Calculated properties

| Crystal | Symmetry | Method | Result |
|---|---|---|---|
| TiMo2 | I4/mmm | BEEF-vdW | density 8.34 g cm⁻³; total DOS at the Fermi energy 0.76 per eV per atom |
| Y6Cu3I25 | Cm, no. 8 | r²SCAN+rVV10 | density 4.53 g cm⁻³; decomposition energy (negative if stable) 59 meV/atom; cohesive energy per atom 3.33 eV/atom |
| TlSnAs | R3m | r²SCAN+rVV10 | density 7.72 g cm⁻³; cohesive energy per atom 3.01 eV/atom; total DOS at the Fermi energy 0.249 per eV per atom |
| BeScF5 | I-4, no. 82 | r2SCAN meta-GGA | density 2.91 g cm⁻³; decomposition energy (negative if stable) 5 meV/atom; cohesive energy per atom 5.67 eV/atom |
| Cr2SeCl2 | P-3m1 | r²SCAN+rVV10 | density 4.14 g cm⁻³; decomposition energy (negative if stable) 22 meV/atom; cohesive energy per atom 3.70 eV/atom; total DOS at the Fermi energy 0.19 per eV per atom |
| Sr3ZnTa2O9 | P4/mmm, no. 123 | r2SCAN meta-GGA | density 6.94 g cm⁻³; decomposition energy (negative if stable) 62 meV/atom; cohesive energy per atom 6.26 eV/atom; total DOS at the Fermi energy 0.05 per eV per atom |
| K3VO(CO3)(O2)2 | Cm, no. 8 | r2SCAN meta-GGA | density 2.66 g cm⁻³; decomposition energy (negative if stable) 56 meV/atom; cohesive energy per atom 4.70 eV/atom |
| Ra3PdNH3 | P63/m, no. 176 | r2SCAN meta-GGA | density 7.21 g cm⁻³; decomposition energy (negative if stable) 85 meV/atom; cohesive energy per atom 3.00 eV/atom |
| Sr2Mg2P2Te | R-3m | r²SCAN+rVV10 | density 3.67 g cm⁻³; cohesive energy per atom 3.82 eV/atom |
| K2Zn(CO3)2 | R-3m, no. 166 | r2SCAN meta-GGA | density 3.31 g cm⁻³; decomposition energy (negative if stable) 11 meV/atom; cohesive energy per atom 4.97 eV/atom |
| NaBeF3 | P21, no. 4 | r²SCAN+rVV10 | density 2.58 g cm⁻³; cohesive energy per atom 4.87 eV/atom |
| BaPbBiTaO6 | R3, no. 146 | r2SCAN meta-GGA | density 8.78 g cm⁻³; decomposition energy (negative if stable) 52 meV/atom; cohesive energy per atom 5.53 eV/atom |
| BaOsCl6 | R-3m | r²SCAN+rVV10 | density 4.44 g cm⁻³; decomposition energy (negative if stable) 18 meV/atom; cohesive energy per atom 3.85 eV/atom |
| C2H | P-3m1, no. 164 | DFT-LDA | density 2.30 g cm⁻³ |
| Hf6ZnSb2 | P-62m | r2SCAN meta-GGA | density 12.15 g cm⁻³; decomposition energy (negative if stable) -40 meV/atom; cohesive energy per atom 5.49 eV/atom; total DOS at the Fermi energy 0.38 per eV per atom |
| Na2PtIn | F-43m, no. 216 | r2SCAN meta-GGA | density 7.55 g cm⁻³; cohesive energy per atom 2.86 eV/atom; total DOS at the Fermi energy 0.412 per eV per atom |
| BaI4 | Cm | r²SCAN+rVV10 | density 4.77 g cm⁻³; cohesive energy per atom 2.83 eV/atom |
| PbZn11P4I12 | Pm, no. 6 | r²SCAN+rVV10 | density 5.00 g cm⁻³; decomposition energy (negative if stable) 39 meV/atom; cohesive energy per atom 2.40 eV/atom |
| SrCaPt | Pnma, no. 62 | DFT (PBEsol) | density 6.53 g cm⁻³; total DOS at the Fermi energy 0.29 per eV per atom |
| ScSCl | Pmmn, no. 59 | r²SCAN+rVV10 | density 2.71 g cm⁻³; cohesive energy per atom 5.22 eV/atom |
| SrZnSb2 | Pnma, no. 62 | r²SCAN+rVV10 | density 5.97 g cm⁻³; decomposition energy (negative if stable) -13 meV/atom; cohesive energy per atom 3.00 eV/atom; total DOS at the Fermi energy 0.05 per eV per atom |
| RbKO | F-43m, no. 216 | DFT (PBEsol) | density 3.36 g cm⁻³ |
| MgGa2As2S4 | P-3m1, no. 164 | optB86b-vdW | density 3.69 g cm⁻³; decomposition energy (negative if stable) 18 meV/atom |
| LaYO2I2 | P4mm, no. 99 | r²SCAN+D4 | density 5.60 g cm⁻³; decomposition energy (negative if stable) 21 meV/atom |